Compound, Symmetry, System, Theory, Remark, Result
"monoclinic HfO2(001) after amination, with bridge-bonded NH2 at 3.8 nm⁻² and bridge-bonded OH at 3.8 nm⁻²", -, "surface Hf atom (bonded to 6 O, and to O of the adsorbate; 1.6 Å below the adsorbate-free surface's top heavy atom) beside reacted H2O (split into OH (on Hf) and H (on N)), at a coverage of 0.95/nm²", r2SCAN on r2SCAN+rVV10 geometries, "the surface is metastable, as it has a lower form; other products may be lower", "Bader charge of Hf (ground state) 2.65 e; Bader charge of Hf (with the core hole, counting its charge) 2.79 e"
"I-substituted H/4H-SiC(0001) (one H atop each outermost Si, 6.1 H per nm² replaced)", -, 0.98 nm² slab cell, r2SCAN+rVV10, on the hexagonally stacked one of this polytype's two terraces, number of broken back bonds in the cell 0
extra Ag atom in ordinary-density amorphous SiO2 built by bond switching, -, "charge state +1, EF at midgap, averaged over the lowest-energy site of each cell", PBEsol on r2SCAN geometries, not checked against measurements; the glass is a bond-switching model, solution energy (against bulk Ag) 2.00 eV; solution energy (against a free Ag atom) -1.09 eV
α-cristobalite SiO2(101) surface with 4.9 single silanol groups per nm², -, "band of the C-C stretch of CH2 bonded to two C (mixed with the skeletal bend at CH2 bonded to two C; C-C stretch of CH2 bonded to C and N; one mode per cell) at the reacting site after the step O-H* + SiMe3(NC4H8) → O-SiMe2(NC4H8)* + CH4, 1.6 nm² per periodic cell", rev-vdW-DF2, not checked against measurements; the product may have lower forms, "infrared intensity (per cell, field normal to the surface) 13 km/mol"
RhSi, Pnma, "Na on Si's site, rich limits set by the pure elements or spontaneous vacancies, ignoring other compounds", PBEsol on r2SCAN geometries, not checked against measurements, "solution energy (Rh-rich, Na from bulk Na) 1.83 eV; solution energy (Si-rich, Na from bulk Na) 3.60 eV"
"isolated Ag_ad on Al(111) (biaxial tension, ε = 3%)", -, -, r2SCAN+rVV10, -, distance to the nearest Al atom (at its lowest site) 2.57 Å; height above the clean surface's outermost atom (at its lowest site) 1.87 Å; Bader charge (at its lowest site) -0.96 e; magnitude of its Hirshfeld spin moment (at its lowest site) 0.00 μB; energy in the hcp hollow less that in the fcc hollow 0.015 eV
"SiH3SiH2(ads) on (Ni,Si)-terminated NiSi(111) with PF3(ads) already present at 2.6 nm⁻²", -, slab cell with a surface area of 1.16 nm², rev-vdW-DF2, -, shortest bond from adsorbate Si to surface Si 2.37 Å; longest Si-H bond length within the adsorbate 1.50 Å; Si-Si bond length within the adsorbate 2.36 Å
β-trisilicon tetranitride, -, "Al-H pair (Al_Si–H_i), total spin moment of 1 μB in the -1 charge state and 0 μB in the -2 charge state", r2SCAN meta-GGA, one charge is never the lowest (negative U); it has rearranged away from the named sites; the pair isn't bound at some charges; such energies were too low in their lab check, vertical emission energy if radiative (electron capture at charge -1) 0.69 eV; vertical photoionization energy (electron release from charge -2) 4.27 eV; vertical emission energy if radiative (hole capture at charge -2) 0.71 eV; vertical photoionization energy (hole release from charge -1) 4.30 eV
amorphous InZnO_x (In/Zn = 2/1), -, "H atom (of a hydroxyl; nearest O at 0.990 and 1.83 Å; its O has In at 2.16 Å (which has 6 O), In at 2.17 Å (5 O), In at 2.33 Å (5 O)) at interstitial H (charge +1; as a hydroxyl; nearest metals In at 2.6 Å, In at 2.6 Å, In at 2.7 Å, Zn at 2.8 Å and Zn at 2.9 Å)", HSE06 on r2SCAN geometries, "such values missed their lab check, which had only other elements; a learned potential made the glass", quadrupole coupling C_Q of ²H 0.223 MHz; field-gradient asymmetry η 0.03
CoF2 (110), -, "reaction Co* + 2 F* + 2 Sn(acac)2(g) → Co vacancy + Co(acac)2(g) + 2 SnF(acac)(g) at a top Co atom (originally bonded to 5 F), 1.25 nm² slab cell", HSE06-D3(BJ)//r2SCAN+rVV10, r2SCAN+rVV10 missed its lab check on which materials etch; another spin state is close in energy, overall reaction energy per atom removed 2.17 eV
"InGaZnO4 (amorphous, 6.9 surface OH per nm²)", -, "surface Zn atom (bonded to 4 O; 2.6 Å below the adsorbate-free surface's top heavy atom) beside the adsorbed product of the step O-Si(OEt)3* + H2O → O-Si(OH)(OEt)2* + EtOH (earlier: Si(OEt)4 binds at O-H and loses OEt as EtOH), at a coverage of 0.86/nm²", r2SCAN ΔSCF on r2SCAN+rVV10 geometries, "its lab check passed, but had no case like this; one small patch, and a learned potential made the glass; the surface is metastable, as it has a lower form; the product may have lower forms", core-level Zn 2p3/2 binding-energy shift (relative to the substrate's own line) 0.09 eV; initial-state part of the Zn 2p3/2 shift (relative to the substrate's own line) -0.07 eV; final-state (screening) part of the Zn 2p3/2 shift (relative to the substrate's own line) 0.16 eV
a parallel bilayer of WSi2N4 midway between AbBcBbA BcCaCcB and AbBcBbA CaAbAaC stacking, -, "at -2% biaxial strain, sites lettered from the bottom, anions in capitals", HSE06-D3(BJ) on r2SCAN+rVV10 geometries, "not checked against measurements; sensitive to the layer spacing, which this method didn't relax", energy relative to AbBcBbA BcCaCcB stacking 15.99 meV per unit cell
"α-Ga2O3 (R-3c) with 1.04 % of the O atoms substituted by Cl, i.e. 6.5×10²⁰ Cl per cm³", -, "periodic dopants in the neutral charge state, lattice vectors of the r2SCAN-relaxed undoped host, spin-orbit effects omitted", TASK on r2SCAN geometries, the same calculation in HSE06 missed its lab check, calculated change in the band gap on doping (between the host-like band edges) 0.002 eV
interstitial oxygen near the interface between amorphous Al2O3 and bixbyite In2O3(001), -, "2.7 Å into the amorphous Al2O3 from interface 2, bonded to 1 Al + 1 In + 1 O at charge +2, bonded to 2 Al + 2 In at charge -2, Fermi level at the VBM of bixbyite In2O3, against O2 molecules", r2SCAN meta-GGA, one site in one model; the defect moves or rebonds away from this site; not converged with the cell's size; its depth differs with its charge; not checked against measurements, formation energy (charge -1) 2.39 eV
hydrogenated amorphous silicon carbon nitride (SiCN:H) with 21 at.% H (model composition Si46N32C26H28), -, "reaction Si-H + H2 → Si-H + H2 of one molecule with one Si-H bond, at one 1.46 Å bond picked as typical, with the attacked Si bonded to 1 H and 3 N, and the leaving H to 1 Si, in the product", r2SCAN+rVV10, the glass is a bond-switching model, Bader charge of the attacked Si 2.98 e; Bader charge of the molecule's attacking H -0.67 e
ordered Hf0.5Zr0.5O2, Pc, "Ga-Y pair (Ga_Hf–Y_Zr), polar orthorhombic phase, Hf and Zr in alternate (001) planes, charge -1, spin 1/2, about C1 symmetry, nucleus: Ga with 6 O at 1.98 to 2.06 Å, part of the defect, 2.0 Å from the atom with the most spin", PBEsol on HSE06 geometries, this charge is never the stable one, quadrupole coupling eQVzz/h of ⁶⁹Ga 11.8 MHz; net spin on the atom (in its Voronoi cell) -0.007 electrons
sapphire (aluminum(III) oxide), -, "C-Zn pair (C_O–Zn_Al), charge 0, spin 1/2, about C1 symmetry, nucleus: Zn with 4 O at 1.93 to 2.11 Å, part of the defect, 2.46 Å from the atom with the most spin", r2SCAN on HSE06 geometries, this charge is never the stable one, quadrupole coupling eQVzz/h of ⁶⁷Zn 19.7 MHz; net spin on the atom (in its Voronoi cell) 0.035 electrons
"third intermediate of the wet etch of SiO2 by aqueous H3PO4, for cleavage of the Si-O bond of the cluster SiF3-OSi(OH)3", -, "6 further explicit waters, etchant at 1 mol/L, associative path; at this point: adduct", ωB97M-V/SMD//B3LYP-D4, -, Si-O Wiberg bond order (bond to the leaving group) 0.41; intrinsic atomic orbital charge on the central Si 1.95 e; intrinsic atomic orbital charge on the leaving O -0.83 e
tantalum heminitride, P-31m, "bound S–vacancy pair, with the vacancy on the N site,, lowest-energy N site, S with 6 Ta neighbours, incl. vacancy formation energy, S from H2S with H2 as by-product, μ(N) from elemental N", PBEsol on rescaled r2SCAN geometries, not checked against measurements, solution energy (without zero-point energy) 3.62 eV; solution energy (with zero-point energy from r2SCAN) 3.57 eV
reaction Al(Me-amd)Cl2* → Al(Me-amd)Cl* + Cl* on Al-terminated Ni2Al3(10-11), -, "Me-amd: N,N'-dimethylacetamidinate", rev-vdW-DF2, "the barrier may be far too high, as the path may not begin at the reactant's lowest pose", Al-Cl distance in the transition state (breaking bond) 3.33 Å; magnitude of the transition state's imaginary frequency (rigid slab) 41 cm-1; net Bader charge on the adsorbate in the transition state -1.78 e; zero-point correction to the forward barrier 0.00 eV
zirconium(IV) carbide, Fm-3m, Ge-for-C substitution (Ge_C), PBEsol on r2SCAN geometries, not checked against measurements, solution energy (against bulk Ge and diamond) 2.50 eV
amorphous oxide with a metal composition of In:Ga:Zn = 1:1:4, -, "O atom (neighbours Ga at 1.82 Å (which has 4 O), Zn at 1.90 Å (3 O), Zn at 1.95 Å (4 O); 3.13 Å from the defect) at an O vacancy (charge 0; the missing O was bonded to 3 Zn; nearest metals Zn at 1.6 Å, Zn at 1.7 Å, Zn at 2.1 Å, Zn at 3.0 Å and Zn at 3.0 Å), 1 eV broadening, energies calibrated against the measured ZnO peak", r2SCAN with half a core hole, not checked against measurements; a learned potential made the glass, peak cross-section of the O K-edge absorption (1st of 3 peaks) 1.19 Mb; peak cross-section of the O K-edge absorption (2nd of 3 peaks) 0.73 Mb; peak cross-section of the O K-edge absorption (3rd of 3 peaks) 0.71 Mb
MoC, P-6m2, Pt on Mo's site, r2SCAN meta-GGA, not checked against measurements, solution energy (against bulk Pt and bulk Mo) 2.87 eV
"Ge(100)-p(2×2) (clean, buckled dimers)", -, "Si atom (in Cl5Si2; bonded to 3 Cl and Si) of reacted Si2Cl6 (split into Cl5Si2 (on Ge) and Cl (on Ge)), at a coverage of 0.78/nm²", r2SCAN ΔSCF on r2SCAN+rVV10 geometries, not checked against measurements; other products may be lower, core-level Si 2p3/2 binding-energy shift (relative to Si bonded to 3 Cl and Si in gaseous Si2Cl6) -1.61 eV; initial-state part of the Si 2p3/2 shift (relative to Si bonded to 3 Cl and Si in gaseous Si2Cl6) -0.05 eV; final-state (screening) part of the Si 2p3/2 shift (relative to Si bonded to 3 Cl and Si in gaseous Si2Cl6) -1.56 eV
"tetragonal SrTiO3(001) with a SrO top layer, originally bare, after O-to-F substitution of 7.4 O per nm² at 2 F per replaced O", -, "removal of one surface atom as SrF2(g), 1.21 nm² slab cell", HSE06//r2SCAN+rVV10, "not checked against measurements; a rebuilt layer, which a real surface needn't reach; an upper bound", "removal energy (at the easiest site found, with any ligands taken from the surface) 3.79 eV"
"TS1 along the solution-phase (water) Si-Si bond-cleavage path of Si(OH)3-SiF3, a Si cluster model, by the HF2⁻ ion", -, "3 further explicit waters, etchant at 1 mol/L, associative path; at this point: Si-F forms", ωB97M-V/SMD//B3LYP-D4, -, Si-Si Wiberg bond order (bond to the leaving group) 0.80; intrinsic atomic orbital charge on the central Si 1.51 e; intrinsic atomic orbital charge on the leaving Si 1.58 e; Si-F Wiberg bond order (forming bond) 0.16
NiAl, Pm-3m, "Mn-O pair (Mn on Al's site and O off-centre on a vacant Ni site), CsCl type structure, 108-site supercell, 2.11 Å apart, on lattice sites 2.48 Å apart, sharing 3 host neighbours, O beside 3 Al and 1 Ni", r2SCAN meta-GGA, -, change in the relaxation volume on pairing 0.4 Å³; largest displacement of a host atom 0.29 Å; Bader charge of Mn 0.71 e; shortest Mn-Ni distance 2.50 Å; displacement of Mn off the lattice site 0.04 Å; Bader charge of O -1.62 e
amorphous Ga-Zn oxide (Ga:Zn = 2:1), -, "Ga atom (bonded to 4 O; 3.57 Å from the defect) at an O vacancy (charge +2; the missing O was bonded to 2 Ga and 1 Zn; nearest metals Zn at 2.6 Å, Zn at 3.0 Å, Ga at 3.1 Å, Ga at 3.2 Å and Ga at 3.6 Å)", r2SCAN meta-GGA, "not checked against measurements; a learned potential made the glass; without the cell's charged background, about 0.2 eV higher per unit of positive charge; with the core hole its sign may differ", initial-state Ga 1s binding-energy shift (relative to its element's mean in the defect-free film) 0.59 eV; initial-state Ga 1s binding-energy shift (relative to the same atom without the defect) 0.30 eV
amorphous GaZnO_x (Ga/Zn = 1/5), -, "Zn atom (bonded to 4 O at 1.93 to 2.15 Å), quenched sample no. 4, free of defects", r2SCAN with semicore states, such values missed their lab check; a learned potential made the glass, quadrupole coupling C_Q of ⁶⁷Zn -20.8 MHz
anion-doped polar o-Hf0.5Zr0.5O2 with 3.12% of the anion sites occupied by N and 1.56% of the O sites vacant as charge compensation, -, "(001) thin film, 0% epitaxial strain, one Hf16Zr16O61N2 SQS supercell, lowest unconstrained path found for ferroelectric switching of 32 f.u.", DFT-LDA, not checked against measurements; the path passes a structure below both polar states, switching barrier 41.3 meV per formula unit
bare Cu(111), -, "one impact of a neutral 25 eV F atom, incident along the normal, on a line that passes 0.71 Å from Cu at the top and 1.90 Å from Cu at the top, slab at 0 K", r2SCAN molecular dynamics, "not checked against measurements; one trajectory, not a mean", kinetic energy of the reflected F 7.26 eV; share of its energy that the reflected F keeps 29.0 %; exit angle of the reflected F (from the normal) 73 degrees; scattering angle of the reflected F (from its incident direction) 107 degrees
Ge dangling bond (backed by three Si) with N in place of the Ge near the interface of SiO2 on relaxed Si0.75Ge0.25(001), -, "depth in Si0.75Ge0.25 = 0.6 Å, relative to interface 2", HISS, one site in one model; shallow levels aren't counted, stable charge across the gap of Si0.75Ge0.25 0.00 e